Simulation summary

When MgIn₂SnO₆ in R3 is calculated with hybrid DFT (HSE06), the theoretical largest energy gap near the Fermi level is 3.420 eV and the theoretical electronic gap between occupied and empty levels is 3.420 eV. We ran HSEsol on RbAlS₂ in C2 and found that its theoretical largest energy gap near the Fermi level is 4.309 eV and its theoretical electronic gap between occupied and empty levels is 4.309 eV. When N incorporated on the O sublattice (N_O) (site 2 of 3) in CaMg₃O₄ in Pmmm (1 out of 16) is calculated with DFT-PBEsol, the theoretical largest energy gap near the Fermi level is 3.122 eV and the theoretical electronic gap between occupied and empty levels is 0.333 eV. When Ta substituting for Sn in chalcopyrite ZnSnP2 in I-42d (1 in 8) is calculated with M06-2X (remark: doubtful), the theoretical largest energy gap near the Fermi level is 3.067 eV. As measured, undoped ZnSnP2 (I-42d) has a band gap of 1.66 eV (298 K, direct). We ran HSEsol on a neutral S vacancy (site 6 of 6) in Mg3Cd5S6Se2 in Cm (32-atom cell) and found that its theoretical largest energy gap near the Fermi level is 2.038 eV and its theoretical electronic gap between occupied and empty levels is 2.038 eV. When LiLuS₂ in R3̄m is calculated with r2SCAN+D4, the theoretical largest energy gap near the Fermi level is 2.351 eV and the theoretical electronic gap between occupied and empty levels is 2.351 eV. When MnAt₂ in C2/m is calculated with DFT (LDA), the theoretical largest energy gap near the Fermi level is 1.259 eV and the theoretical electronic gap between occupied and empty levels is 1.259 eV. We ran SOGGA on Ga₅AlAs₆ in P31m and found that its theoretical largest energy gap near the Fermi level is 0.596 eV and its theoretical electronic gap between occupied and empty levels is 0.596 eV. We ran hybrid DFT (HSE06) on Se incorporated on the Sb sublattice (Se_Sb) in In₄GaP₃Sb₂ in F222 (1 out of 6) and found that its theoretical largest energy gap near the Fermi level is 0.402 eV and its theoretical electronic gap between occupied and empty levels is 0.000 eV. When Se substituting for I in PtBr2I2 in Cmmm (1 in 10) is calculated with r2SCAN+D3(BJ), the theoretical largest energy gap near the Fermi level is 0.430 eV and the theoretical electronic gap between occupied and empty levels is 0.430 eV. When a neutral Hg interstitial (Hgᵢ) in Cs₂HgClBr₃ in Immm (supercell of 35 atoms) is calculated with DFT (LDA), the theoretical largest energy gap near the Fermi level is 0.888 eV and the theoretical electronic gap between occupied and empty levels is 0.888 eV. When a neutral Te antisite on the As site (Te_As) in Sr₄As₂Te in I4₁/amd (supercell of 28 atoms) is calculated with hybrid DFT (HSE06), the theoretical largest energy gap near the Fermi level is 1.700 eV and the theoretical electronic gap between occupied and empty levels is 0.000 eV. We ran hybrid DFT (HSE06) on Co incorporated on the Bi sublattice (Co_Bi) in alpha-bismuth(III) selenide (1 out of 14) and found that its theoretical largest energy gap near the Fermi level is 1.104 eV and its theoretical electronic gap between occupied and empty levels is 1.104 eV. When undoped Bi2Se3 (tetradymite, R-3m) is measured, the band gap is 0.27 eV (298 K). When ordered In₀.₆₂₅Ga₀.₃₇₅N in Pm is calculated with DD-RSH-CAM, the theoretical largest energy gap near the Fermi level is 1.334 eV and the theoretical electronic gap between occupied and empty levels is 1.334 eV. We ran hybrid DFT (HSE06) on NaAgF₄ in I4/mcm and found that its theoretical largest energy gap near the Fermi level is 4.374 eV and its theoretical electronic gap between occupied and empty levels is 3.352 eV. When a neutral C vacancy (V_C) (site 1 of 2) in NaC₂O₂ in P2₁/c (supercell of 40 atoms) is calculated with HISS, the theoretical largest energy gap near the Fermi level is 3.293 eV and the theoretical electronic gap between occupied and empty levels is 3.293 eV. When Ge incorporated on the Bi sublattice (Ge_Bi) (site 2 of 2) in Ca₂Bi₂O₇ in Imma (1 out of 8) is calculated with DFT (r2SCAN), the theoretical largest energy gap near the Fermi level is 0.844 eV and the theoretical electronic gap between occupied and empty levels is 0.141 eV. When a neutral Zn vacancy (V_Zn) (next to 2 S and 2 Te) in Zn₃S₂Te in Imm2 (supercell of 30 atoms) is calculated with GLLB-SC, the theoretical largest energy gap near the Fermi level is 1.788 eV and the theoretical electronic gap between occupied and empty levels is 1.788 eV. We ran hybrid DFT (HSE06) on a neutral vanadium vacancy (Vac_V) (site 1 of 3) in TiV₃O₈ in Pm (supercell of 24 atoms) and found that its theoretical largest energy gap near the Fermi level is 1.670 eV, its theoretical electronic gap between occupied and empty levels is 1.525 eV, its net spin magnetic moment per cell is 1 μ_B and its largest local magnetic moment (spin contribution) is 0.469 μ_B. We ran PBE0 on Cd incorporated on the Cu sublattice (Cd_Cu) in copper(II) molybdate-III in P1̄ (1 out of 4) (remark: not the ground state) and found that its theoretical largest energy gap near the Fermi level is 3.773 eV, its theoretical electronic gap between occupied and empty levels is 3.773 eV, its net spin magnetic moment per cell is 3 μ_B and its largest local magnetic moment (spin contribution) is 0.776 μ_B. When Sr substituting for Y (site 1 of 2) in Y3Sc4N7 in R-3m (1 in 9) is calculated with r2SCAN+D3(BJ), the theoretical largest energy gap near the Fermi level is 0.465 eV and the theoretical electronic gap between occupied and empty levels is 0.000 eV. We ran LAK on Pb incorporated on the Bi sublattice (Pb_Bi) in YNiBi in I4̄m2 (+2% (001) epitaxial strain, dopant fraction 1/8) and found that its theoretical largest energy gap near the Fermi level is 0.265 eV and its theoretical electronic gap between occupied and empty levels is 0.000 eV. When Cd incorporated on the Al sublattice (Cd_Al) (site 2 of 3) in GaAl₂P₃ in Pmm2 (1 out of 8) is calculated with hybrid DFT (HSE06), the theoretical largest energy gap near the Fermi level is 1.873 eV and the theoretical electronic gap between occupied and empty levels is 0.000 eV. When Bi incorporated on the Hg sublattice (Bi_Hg) in Mg₂CdHgTe₄ in P3m1 (1 out of 4) is calculated with DFT (r2SCAN) (remark: doubtful: the moment doesn't fit the electron count, so bands are partly filled on this k-mesh), the theoretical largest energy gap near the Fermi level is 0.541 eV and the theoretical electronic gap between occupied and empty levels is 0.000 eV.